Q: What does r2SCAN+rVV10 give for LiC8I [P3]?
A: The ρ_calc is 2.94 g/cm3 and the energy of cohesion is 6.72 eV/atom.

Task: estimate the r2SCAN+rVV10 result for BaTl2GeTe4 [I-42m].
Answer: ρ_calc 6.84 g/cm3 and energy of cohesion 3.32 eV/atom

Experimentally, NpF4 (monoclinic, ZrF4 type, C2/c) has a density of 6.8 g/cm³.
Task: estimate the r2SCAN result for NpF4 [C2].
Answer: ρ_calc 6.68 g/cm3, energy relative to competing phases 95 meV atom⁻¹ and energy of cohesion 5.48 eV/atom

Q: What does r2SCAN+rVV10 give for VCu3O4 [I-42m]?
A: The ρ_calc is 5.59 g/cm3, the energy relative to competing phases is 67 meV atom⁻¹ and the energy of cohesion is 4.95 eV/atom.

Experiment gives MoCaO3 (Pnma) a density of 5.171 g/cm³ (perovskite type, X-ray cell volume).
Q: What does r2SCAN+U give for MoCaO3 [Pnma]?
A: The ρ_calc is 5.10 g/cm3.

Task: estimate the r2SCAN result for W3BaN6 [P6_3/mcm].
Answer: ρ_calc 8.57 g/cm3, energy of cohesion 5.90 eV/atom and D(EF) 0.54 per eV per atom

Q: What does r2SCAN give for LuAlB2O6 [C2]?
A: The ρ_calc is 5.42 g/cm3, the energy relative to competing phases is 63 meV atom⁻¹ and the energy of cohesion is 6.83 eV/atom.

Task: estimate the r2SCAN+rVV10 result for RhAgRb2Br6 [P-3m1].
Answer: ρ_calc 4.67 g/cm3, energy relative to competing phases 19 meV atom⁻¹ and energy of cohesion 3.07 eV/atom

Q: What does r2SCAN give for ZnCuBS3 [C222_1]?
A: The ρ_calc is 4.14 g/cm3, the energy relative to competing phases is 30 meV atom⁻¹ and the energy of cohesion is 4.00 eV/atom.

As measured, Au4Al (cubic) has a density of 16.38 g/cm³ (X-ray density from lattice constant).
Q: What does r2SCAN give for Au4Al [Im-3m]?
A: The ρ_calc is 13.73 g/cm3, the energy relative to competing phases is 182 meV atom⁻¹, the energy of cohesion is 3.49 eV/atom and the D(EF) is 0.55 per eV per atom.

Q: What does r2SCAN+rVV10 give for BeHF [P-1]?
A: The ρ_calc is 1.59 g/cm3 and the energy of cohesion is 4.14 eV/atom.

Q: What does r2SCAN+rVV10 give for Ga2Rh2La [P4/nmm]?
A: The ρ_calc is 8.64 g/cm3, the energy relative to competing phases is 14 meV atom⁻¹, the energy of cohesion is 5.27 eV/atom and the D(EF) is 0.46 per eV per atom.

Q: What does r2SCAN give for GaZnVTi [F-43m]?
A: The ρ_calc is 6.33 g/cm3, the energy of cohesion is 3.41 eV/atom and the D(EF) is 0.60 per eV per atom.

When CuAsS (lautite, Pna21) is measured, the density is 4.9 g/cm³.
Q: What does PBE give for lautite (CuAsS) [Pnma]?
A: The ρ_calc is 4.74 g/cm3, the energy relative to competing phases is -22 meV atom⁻¹, the energy of cohesion is 3.37 eV/atom and the D(EF) is 0.04 per eV per atom.

Task: estimate the r2SCAN result for BiTlF6 [P-6m2].
Answer: ρ_calc 8.91 g/cm3 and energy of cohesion 3.44 eV/atom

Task: estimate the PBE result for Gd2CO [R-3m].
Answer: ρ_calc 8.82 g/cm3, energy relative to competing phases 18 meV atom⁻¹, energy of cohesion 6.21 eV/atom and D(EF) 0.10 per eV per atom

Experiment gives ReCuO4 (phase not stated) a density of 5.7 g/cm³.
Task: estimate the r2SCAN result for ReCuO4 [I-4].
Answer: ρ_calc 3.80 g/cm3 and energy of cohesion 5.20 eV/atom

Task: estimate the PBE result for SrLi2GeO4 [I-42m].
Answer: ρ_calc 4.08 g/cm3, energy relative to competing phases -22 meV atom⁻¹ and energy of cohesion 4.86 eV/atom

Task: estimate the r2SCAN result for Co2YSi2 [I4/mmm] (nonmagnetic calculation).
Answer: ρ_calc 6.05 g/cm3, energy of cohesion 5.34 eV/atom and D(EF) 0.42 per eV per atom

As measured, NaMnTe2 (P3m1) has a density of 4.068 g/cm³ (single crystal, X-ray density, single-crystal X-ray diffraction).
Task: estimate the r2SCAN result for NaMnTe2 [P312].
Answer: ρ_calc 5.14 g/cm3, energy relative to competing phases 96 meV atom⁻¹, energy of cohesion 2.87 eV/atom and D(EF) 0.32 per eV per atom

Task: estimate the PBE result for Tb2PdAl3 [Pmna].
Answer: ρ_calc 7.05 g/cm3 and D(EF) 0.67 per eV per atom

Task: estimate the r2SCAN+rVV10 result for WNaOF2 [Pna2_1].
Answer: ρ_calc 7.08 g/cm3, energy relative to competing phases 515 meV atom⁻¹ and energy of cohesion 4.88 eV/atom

Task: estimate the r2SCAN+U result for Co3Ni3O8 [Pmm2].
Answer: ρ_calc 5.62 g/cm3 and D(EF) 0.073 per eV per atom

Task: estimate the r2SCAN+rVV10 result for SbNS2F6 [C2/m].
Answer: ρ_calc 3.25 g/cm3, energy relative to competing phases 68 meV atom⁻¹ and energy of cohesion 3.57 eV/atom